Calculated properties

* CoSi [P2<sub>1</sub>3, #198], self-supporting film (orientation (111), thickness 0.76 nm), top surface Co-terminated (cut 0.71 Å above the next Si layer), bottom surface different, 12 atomic layers, ordered O coverage of 3 nm⁻² on top only, 300 K, I ∥ [10-1]: PBEsol on rescaled r2SCAN geometries (remark: not checked against measurements; functionals differ widely on its moments; another spin state competes) G<sub>ball</sub>/W (ΔE<sub>F</sub> = -0.2 eV) 2.70 G₀/nm, G<sub>ball</sub>/W (ΔE<sub>F</sub> = -0.1 eV) 3.13 G₀/nm, G<sub>ball</sub>/W (ΔE<sub>F</sub> = +0.1 eV) 2.34 G₀/nm, G<sub>ball</sub>/W (ΔE<sub>F</sub> = +0.2 eV) 2.42 G₀/nm